First-principles data

Within GGA-PBE, AuAg9In2 in Cmmm, orthorhombic (+2.4% (001) biaxial strain) is found to have a d_max from Au to its first coordination shell of 3.042 Å and an out-of-plane strain normal to (001) of -4.084 %.
Within PBE+D3(BJ), AuSbPI in Pmc2_1, orthorhombic (at a pressure of 4 GPa) is found to have a d_max from Au to its first coordination shell of 2.819 Å and a relative volume change of -5.399 %.
K4AgAuBi2 in C2/m (+0.5% biaxial strain in the (100) plane) was studied in r²SCAN, where its d_max from Au to its first coordination shell equals 2.762 Å and its out-of-plane strain normal to (100) equals -0.390 %.
AuIn in Cmmm, orthorhombic (at a pressure of 4.5 GPa) was studied in GGA-PBE, where its d_max from Au to its first coordination shell equals 3.007 Å and its relative volume change equals -7.105 %.
Within GGA-PBE, NiAuSn8 in C222, orthorhombic (+4.5% uniaxial deformation along [001]) is found to have a d_max from Au to its first coordination shell of 2.969 Å and a ⟨ε⊥⟩ of -0.911 %.
Within GGA-PBEsol, AgAuTe in Cmcm, orthorhombic (-1.5% uniaxial deformation along [001]) is found to have a d_max from Au to its first coordination shell of 2.941 Å and a ⟨ε⊥⟩ of 0.225 %.
Au3Ag5 in Pm, monoclinic (+2% uniaxial deformation along [100]) was studied in GGA-PBEsol, where its d_max from Au to its first coordination shell equals 2.950 Å and its ⟨ε⊥⟩ equals -0.763 %.
AuCuSn8 in C222 (-1% biaxial strain in the (001) plane) was studied in GGA-PBE, where its d_max from Au to its first coordination shell equals 2.940 Å.
Within GGA-PBE, AuSn2 in Pbca (+0.75% biaxial strain in the (001) plane) is found to have a d_max from Au to its first coordination shell of 2.888 Å and an out-of-plane strain normal to (001) of -0.851 %.
AuBiTe2O8 in P2, monoclinic (at a pressure of 8 GPa) was studied in GGA-PBEsol, where its d_max from Au to its first coordination shell equals 2.226 Å and its relative volume change equals -13.77 %.
Au3Cu3Sn2 in Amm2 (+3.38% shear strain between [001] and [100]) was studied in DFT-LDA (remark: doubtful), where its d_max from Au to its first coordination shell equals 3.219 Å.
AuCuSn2 in Imm2 (-1.5% biaxial strain in the (100) plane) was studied in GGA-PBE, where its d_max from Au to its first coordination shell equals 2.930 Å and its out-of-plane strain normal to (100) equals 1.626 %.
Li12Au4SO11 in Amm2, orthorhombic (+0.75% uniaxial deformation along [010]) was studied in GGA-PBEsol, where its d_max from Au to its first coordination shell equals 2.238 Å and its ⟨ε⊥⟩ equals -0.219 %.
Within GGA-PBEsol, La2PtAuAl6 in Cm, monoclinic (at a pressure of 4 GPa) is found to have a d_max from Au to its first coordination shell of 2.533 Å and a relative volume change of -3.792 %.
Within r²SCAN, AuSn8Sb in C222 is found to have a d_max from Au to its first coordination shell of 2.932 Å.
Au4O3S3 in C2 (+1% biaxial strain in the (001) plane) was studied in DFT-LDA, where its d_max from Au to its first coordination shell equals 2.337 Å and its out-of-plane strain normal to (001) equals -0.854 %.
Within GGA-PBEsol, Sr3Ca3Au2ZnHg in Amm2, orthorhombic (+1.2% (001) biaxial strain) is found to have a d_max from Au to its first coordination shell of 3.344 Å and an out-of-plane strain normal to (001) of -1.170 %.
PdAuBi8 in C222, orthorhombic (-3% (100) biaxial strain) was studied in r²SCAN, where its d_max from Au to its first coordination shell equals 3.037 Å and its out-of-plane strain normal to (100) equals 3.403 %.
PdAu7 in Cmmm, orthorhombic (-2% uniaxial deformation along [100]) was studied in GGA-PBEsol, where its d_max from Au to its first coordination shell equals 2.915 Å and its ⟨ε⊥⟩ equals 0.882 %.
CoAuGe2 in Pmn2_1, orthorhombic (-1.5% uniaxial deformation along [100]) was studied in GGA-PBE, where its d_max from Au to its first coordination shell equals 3.133 Å and its ⟨ε⊥⟩ equals 0.614 %.